DFT results

| crystal | case | theory | remark | result |
|---|---|---|---|---|
| the aqueous cleavage of the Si-Si bond of SiH(SiH3)2-SiH3 (a cluster model of silicon) by HF2⁻ | 3 further explicit waters, etchant at 1 mol/L, associative path | ωB97M-V/SMD//B3LYP-D4 | this method missed its lab check | ΔG‡(25 °C, largest rise from reactants or any earlier minimum) 108.5 kJ/mol; lg(k/s⁻¹) per bond from Eyring theory at 25 °C and c(etchant) = 1 mol/L -6.2; base-10 logarithm of the second-order rate constant per bond in L/(mol·s) from the Eyring equation at 25 °C and infinite dilution -6.2 |
| attack of HF(aq) that breaks the Si–N bond of Si(OH)$_{3}$-NHSiF$_{3}$ (a cluster representing silicon nitride) | 3 further explicit waters, etchant at 1 mol/L, an alternative to the lowest path found, associative path | LC-ωPBE-D3(BJ)/SMD//B3LYP-D4 | this method missed its lab check; ωB97M-V's Si-N barriers are far below those from measured etch rates | ΔG‡(25 °C, largest rise from reactants or any earlier minimum) 59.7 kJ/mol |
| the aqueous cleavage of the Ge-Ge bond of Ge(GeH3)(OH)2-GeH3 (a cluster model of germanium) by two HF | 3 further explicit waters, etchant at 1 mol/L, its parts already together, associative path | ωB97M-V/SMD//B3LYP-D4 | this method missed its lab check; a lower path may exist; ωB97M-V's barriers for Ge and SiGe are far above those from measured etch rates | ΔG‡(25 °C, largest rise from reactants or any earlier minimum) 144.6 kJ/mol; log10 of the reaction rate per bond in 1/s from the Eyring equation at 25 °C with the preassociated etchant complex at 1 M -12.5 |
| breaking of the Si-N bond by OH⁻(aq) in SiN_x modeled as the cluster SiF$_{3}$-NHSiH$_{3}$ | 3 further explicit waters, etchant at 1 mol/L, associative path | PBE0-D3(BJ)/SMD//B3LYP-D4 | this method missed its lab check; ωB97M-V's Si-N barriers are far below those from measured etch rates | ΔG‡(25 °C, largest rise from reactants or any earlier minimum) 54.5 kJ/mol; lg(k/s⁻¹) per bond from Eyring theory at 25 °C and c(etchant) = 1 mol/L 3.2 |
| splitting of the silicon model compound Si(SiH$_{3}$)(OH)F-SiH$_{3}$ at the Si-Si bond by the OH⁻ anion in water | 3 further explicit waters, etchant at 1 mol/L, associative path | ωB97M-V/SMD//B3LYP-D4 | this method missed its lab check | ΔG‡(25 °C, largest rise from reactants or any earlier minimum) 42.9 kJ/mol; lg(k/s⁻¹) per bond from Eyring theory at 25 °C and c(etchant) = 1 mol/L 5.3; base-10 logarithm of the second-order rate constant per bond in L/(mol·s) from the Eyring equation at 25 °C and infinite dilution 9.7 |
| breaking of the Si-O bond in a cluster model of SiO$_{2}$, SiF$_{3}$-OSi(OH)F$_{2}$, by HF with H$_{3}$O⁺ participation in the aqueous phase | 3 further explicit waters, etchant at 1 mol/L, its parts already together, an alternative to the lowest path found, associative path | ωB97M-V/C-PCM//B3LYP-D4 | this method missed its lab check | ΔG‡(25 °C, largest rise from reactants or any earlier minimum) 57.7 kJ/mol |
| aqueous GeH$_{2}$(SiH$_{3}$)-OH + HF$_{2}$⁻ reaction (Ge–O cleavage, SiGe cluster model) | 3 further explicit waters, etchant at 1 mol/L, an alternative to the lowest path found, associative path | r²SCAN-D4/SMD//B3LYP-D4 | this method missed its lab check; rough, as a constrained structure stands in for a saddle | ΔG‡(25 °C, largest rise from reactants or any earlier minimum) 46.1 kJ/mol |
| H$_{3}$PO$_{4}$-aided aqueous reaction of water with the SiGe model cluster SiH$_{2}$(GeH$_{3}$)-GeH$_{3}$ that breaks the Si–Ge bond | 3 further explicit waters, etchant at 1 mol/L, an alternative to the lowest path found, direct path with no adduct | PBE0-D3(BJ)/SMD//B3LYP-D4 | this method missed its lab check; ωB97M-V's barriers for Ge and SiGe are far above those from measured etch rates | ΔG‡(25 °C, largest rise from reactants or any earlier minimum) 128.6 kJ/mol |
| aqueous cleavage of the Si-O bond of Si(OH)2(O⁻)-OSiH3 (a cluster model of SiO2 in an alkali) by HF2⁻ | 3 further explicit waters, etchant at 1 mol/L, associative path | DLPNO-CCSD(T)/CBS//B3LYP-D4 plus ωB97M-V/SMD solvation | this method missed its lab check; continuum solvation is poor at so high a charge | ΔG‡(25 °C, largest rise from reactants or any earlier minimum) 55.7 kJ/mol; lg(k/s⁻¹) per bond from Eyring theory at 25 °C and c(etchant) = 1 mol/L 3.0 |
| the aqueous cleavage of the Si-O bond of Si(CH3)(OH)2-OSiH3 (a cluster model of a low-k organosilicate) by two HF | 3 further explicit waters, etchant at 1 mol/L, its parts already together, associative path | ωB97M-V/SMD//B3LYP-D4 | this method missed its lab check | ΔG‡(25 °C, largest rise from reactants or any earlier minimum) 68.1 kJ/mol; log10 of the reaction rate per bond in 1/s from the Eyring equation at 25 °C with the preassociated etchant complex at 1 M 0.9 |
| acidic hydrolysis of [B(OH)$_{2}$F-F]⁻ at the B-F bond by H$_{3}$O⁺(aq) | 3 further explicit waters, etchant at 1 mol/L, dissociative path | LC-ωPBE-D3(BJ)/SMD//B3LYP-D4 | this method missed its lab check | ΔG‡(25 °C, largest rise from reactants or any earlier minimum) 57.0 kJ/mol; lg(k/s⁻¹) per bond from Eyring theory at 25 °C and c(etchant) = 1 mol/L 2.8 |
| Si–N bond cleavage by F⁻ in the silicon nitride cluster model Si(NH$_{2}$)$_{2}$F-NH$_{2}$ in aqueous solution | 3 further explicit waters, etchant at 1 mol/L, an alternative to the lowest path found, associative path | LC-ωPBE-D3(BJ)/SMD//B3LYP-D4 | this method missed its lab check; ωB97M-V's Si-N barriers are far below those from measured etch rates | ΔG‡(25 °C, largest rise from reactants or any earlier minimum) 87.3 kJ/mol |
| HCl-mediated Ga–As bond scission in the GaAs model cluster Ga(OH)$_{2}$(H$_{2}$O)-AsH$_{2}$ in water | 3 further explicit waters, etchant at 1 mol/L, its parts already together, direct path with no adduct | LC-ωPBE-D3(BJ)/SMD//B3LYP-D4 | this method missed its lab check; a lower path may exist; the metal has fewer neighbors than in many solids, so may react far more easily than its film; the metal may hold too few waters; ωB97M-V's barriers on metals are below measured ones | Gibbs free energy barrier at 25 °C (largest rise from the reactants or any preceding minimum, including off-path minima) 80.3 kJ/mol; log10 of the reaction rate per bond in 1/s from the Eyring equation at 25 °C with the preassociated etchant complex at 1 M -1.3 |
| the aqueous oxidation of the Si-Si bond of Si(OH)3-SiH3 (a cluster model of silicon) by Cl2 | 3 further explicit waters, etchant at 1 mol/L, one-step oxidation | LC-ωPBE-D3(BJ)/SMD//B3LYP-D4 | this method missed its lab check | ΔG‡(25 °C, largest rise from reactants or any earlier minimum) 97.3 kJ/mol; lg(k/s⁻¹) per bond from Eyring theory at 25 °C and c(etchant) = 1 mol/L -4.3 |
| the aqueous oxidation of the Si-Si bond of SiH-Si across the dimer of a nine-atom cage cut from Si(100) and capped with H (a cluster model of silicon) by peracetic acid | 3 further explicit waters, etchant at 1 mol/L, one-step oxidation | PBE0-D3(BJ)/SMD//B3LYP-D4 | this method missed its lab check | ΔG‡(25 °C, largest rise from reactants or any earlier minimum) 99.8 kJ/mol; lg(k/s⁻¹) per bond from Eyring theory at 25 °C and c(etchant) = 1 mol/L -4.7 |
| aqueous-phase F⁻-induced Si–O cleavage of the borosilicate glass model SiF$_{3}$–OB(OH)$_{2}$ | 3 further explicit waters, etchant at 1 mol/L, associative path | ωB97M-V/C-PCM//B3LYP-D4 | this method missed its lab check | ΔG‡(25 °C, largest rise from reactants or any earlier minimum) 43.0 kJ/mol; lg(k/s⁻¹) per bond from Eyring theory at 25 °C and c(etchant) = 1 mol/L 5.3 |